Computed values

Q: What does DFT-HSE06 give for Zr6C2N (P42/mnm, no. 136) (remark: doubtful: it includes the strain energy of another functional's geometry)?
A: The formation enthalpy is -0.93 eV atom⁻¹.

Q: What does DFT-PBEsol give for Ag2CuAsO4 (P1, no. 1)?
A: The formation enthalpy is -0.64 eV atom⁻¹.

Task: estimate the DFT (LDA) result for barium tetrathiophosphate (Ba3P2S8) (P-3m1, no. 164).
Answer: formation enthalpy -1.41 eV atom⁻¹

Task: estimate the DFT-HSE06 result for HfZr2Pt3Al3 (Amm2, no. 38) (remark: doubtful: it includes the strain energy of another functional's geometry).
Answer: formation enthalpy -1.20 eV atom⁻¹

Task: estimate the DFT-r2SCAN result for Ti5O (C2/c, no. 15).
Answer: formation enthalpy -1.03 eV atom⁻¹

Task: estimate the DFT (LDA) result for LaRuFeP2 (I-4m2, no. 119) (remark: doubtful: it includes the strain energy of another functional's geometry).
Answer: formation enthalpy -1.07 eV atom⁻¹

Task: estimate the mBEEF result for RuIr2Co2 (P-3m1, no. 164) (remark: doubtful: it includes the strain energy of another functional's geometry).
Answer: formation enthalpy 0.00 eV atom⁻¹

Q: What does DFT-r2SCAN give for TiTaMo2 (P4mm, no. 99)?
A: The formation enthalpy is -0.08 eV atom⁻¹.

Q: What does DFT-HSE06 give for Ru2Rh2NiAl5 (P4mm, no. 99) (remark: doubtful: it includes the strain energy of another functional's geometry)?
A: The formation enthalpy is -1.07 eV atom⁻¹.

Q: What does DFT (LDA) give for Mg2Zn2Al (P4/mbm) (remark: doubtful: it includes the strain energy of another functional's geometry)?
A: The formation enthalpy is -0.04 eV atom⁻¹.

Q: What does SevenNet-l3i5 (machine-learned potential) give for strontium titanium trioxide (SrTiO3) (P21/m, no. 11)?
A: The formation enthalpy is -3.13 eV atom⁻¹.
In the lab, SrTiO3 (Pm-3m) shows a formation enthalpy of -398.9 kcal/mol.

Q: What does MACE-MPA-0 (machine-learned potential) give for ordered ZrSe0.75Te1.25 (Pm, no. 6) (remark: doubtful: it includes the strain energy of another functional's geometry)?
A: The formation enthalpy is -1.06 eV atom⁻¹.

Q: What does r²SCAN+SOC give for Y8C3N (R-3m, no. 166) (remark: doubtful: it includes the strain energy of another functional's geometry)?
A: The formation enthalpy is -0.68 eV atom⁻¹.

Q: What does PET-OMat-S (machine-learned potential) give for Ta5Mo2 (C2/m, no. 12)?
A: The formation enthalpy is -0.12 eV atom⁻¹.

Task: estimate the PET-MAD-S 1.6 (machine-learned potential) result for NaCu3Hg2Ge2S8 (C2, no. 5).
Answer: formation enthalpy -0.48 eV atom⁻¹

Q: What does rSCAN give for ordered ScFe2Si0.5Ge0.5C (Amm2, no. 38) (remark: doubtful: it includes the strain energy of another functional's geometry)?
A: The formation enthalpy is -0.32 eV atom⁻¹.